Simulation summary

formula, system, theory, remark, E_onset(with defect) − E_onset(without defect) for the same atom's O K-edge absorption [eV], centre-of-gravity shift of the O K-edge absorption spectrum with respect to the same atom in the defect-free cell [eV]
melt-quenched amorphous InGaZnO4 (quench rate 270 K/ps), "O atom (neighbours Ga at 1.92 Å (which has 4 O), Zn at 2.16 Å (4 O), In at 2.16 Å (6 O), In at 2.23 Å (5 O); 1.53 Å from the defect) at an O vacancy (charge +2; the missing O was bonded to 1 In and 2 Ga; nearest metals Ga at 2.0 Å, In at 2.1 Å, In at 2.8 Å, Ga at 3.0 Å and Ga at 3.1 Å)", LAK with a full core hole on r2SCAN geometries, such values missed their lab check; a learned potential made the glass, 0.09, -0.44